{"compound": "Ge2Ni3PtSi2", "space_group": "Pm", "method": "DFT (PBE)", "shortest distance from Ni to its first shell of neighbours [Å]": 2.323, "longest distance from Ni to its first shell of neighbours [Å]": 2.988}